Within LAK with a full core hole on r²SCAN geometries, an O atom (neighbours Ga at 1.98 Å (which has 5 O), In at 2.16 Å (4 O), In at 2.22 Å (6 O), In at 2.32 Å (6 O)) in amorphous InGaZnO4 (cooled at 3 K/ps) (defect-free, quenched sample 2, rearranged to a lower form, 1 eV broadening, energy scale calibrated to ZnO's measured peak) (remark: not checked against measurements; a learned potential made the glass) is found to have an O K-edge absorption cross section at the 1st of 3 peaks of 0.88 Mb, an O K-edge XAS intensity at the top of peak 2 of 3 (as a cross section) of 0.88 Mb and a photoabsorption cross-section σ at the 3rd of 3 O K-edge peaks of 0.99 Mb.